Simulation summary

## Mg2Si2P2SbAs in P1
r²SCAN+D4 results
hole mass (harmonic mean over directions): 0.299 m_e
highest zone-centre vibration of the computed cell: 469.7 cm⁻¹

## monoclinic TiSe2I2 in C2/m, no. 12
r²SCAN+D3(BJ) results
remark: doubtful
hole mass (harmonic mean over directions): 1.708 m_e

## monoclinic SbSO3F in P2_1/m, no. 11
DFT (PBEsol) results
hole mass (harmonic mean over directions): 1.668 m_e

## rhombohedral CuGaC4PN3 in R3m, no. 160
GAM results
remark: doubtful
hole mass (harmonic mean over directions): 3.098 m_e

## cubic scandium hafnium oxide Sc2Hf2O7 in Fd-3m, no. 227
r2SCAN meta-GGA results
remark: doubtful
hole mass (harmonic mean over directions): 0.796 m_e

## InAl2P2As in P3m1
mBJ results
hole mass (harmonic mean over directions): 0.306 m_e

## trigonal YTlGeBr6 in P312, no. 149
DFT-LDA results
hole mass (harmonic mean over directions): 1.455 m_e
shear modulus (Hill average): 6.28 GPa
Young's modulus (Hill average): 17.27 GPa
elastic constant C11: 40.00 GPa
elastic constant C12: 26.34 GPa

## trigonal CaPbSeO6 in P312, no. 149
DFT (PBEsol) results
remark: doubtful
hole mass (harmonic mean over directions): 4.296 m_e